First-principles data

| crystal | space group | theory | result |
|---|---|---|---|
| Mg8Co | I4/mmm, no. 139 | r²SCAN + SOC | MAE per unit volume 0.044 MJ/m³; magnetocrystalline anisotropy energy 0.051 meV per magnetic atom |
| Mg3ZrTi2N6 | C2/m, no. 12 | DFT (r2SCAN) | number of 4d electrons per zirconium atom in filled states 2.1; Zr 4d-band center vs. VBM (occupied states) -3.58 eV; number of 3d electrons per titanium atom in filled states 2.2; Ti 3d-band center vs. VBM (occupied states) -3.25 eV; number of 2p electrons per nitrogen atom in filled states 4.5; N 2p-band center vs. VBM (occupied states) -2.77 eV |
| Sc4FePd3 | P4/mmm, no. 123 | r²SCAN + SOC | spin part of the magnetisation 0.10 T |
| C5H3Br2N | Pnma | r²SCAN+rVV10 shifted to the HSE06 gap | optical absorption edge at 1 μm⁻¹ (direct transitions only) 4.64 eV; computed absorption onset energy minus bandgap 0.11 eV; optical absorption edge at 10 μm⁻¹ (direct transitions only) 4.69 eV; coefficient of direct absorption for 589 nm light 0.00 per μm; η_max of an ideal 0.5 μm thick solar cell (direct transitions only) 0.0 % |
| CsCuCrCl6 | C2 | r²SCAN+U+rVV10 shifted to the HSE06 gap | refractive index (589 nm, 37° from c) 1.73; refractive index n at 40° from [100] (λ = 589 nm) 1.81; RI at 589 nm (along b) 1.86 |
| Na2CaCuBr5 | Cmc21 | r²SCAN+rVV10 | EFG V_zz (Ca) 0.161 ×10²¹ V/m²; η_Q(Ca) 0.30; absolute value of the nuclear quadrupole coupling constant of calcium 0.159 MHz; maximum calcium nuclear quadrupole resonance (NQR) frequency 0.034 MHz; EFG V_zz (Cu) 1.96 ×10²¹ V/m²; η_Q(Cu) 0.57 |
| PbH2F6 | C2/c | hybrid DFT (HSE06) | computed band gap E_g 4.36 eV |
| BiCu3Cr4O12 | Im-3 | r²SCAN+U | 450 nm reflectance 27 %; 550 nm reflectance 23 %; 633 nm reflectance 20 %; 650 nm reflectance 20 % |
| NaZnMoF6 | P-31c, no. 163 | r²SCAN+U shifted to the HSE06 gap | long-wavelength refractive index 1.53; electronic part of the relative permittivity (ε_el) 2.33; n at 589 nm 1.54; long-wavelength refractive-index anisotropy 0.041; optical anisotropy Δn (589 nm) 0.044; constringence 60 |
| Y9InSi3S21 | R3, no. 146 | hybrid DFT (HSE06) | computed band gap including spin-orbit coupling 2.99 eV |
| YMg2Pd2 | I4/mmm, no. 139 | DFT (r2SCAN) | interband part of Im ε(ω) at a photon energy of 3 eV 7.3; interband part of Im ε(ω) at a photon energy of 5 eV 4.8 |
| VCuAu2 | P4/mmm, no. 123 | DFT (r2SCAN) | ρλ figure of merit along the worst transport axis 17.5 ×10⁻¹⁶ Ω m² |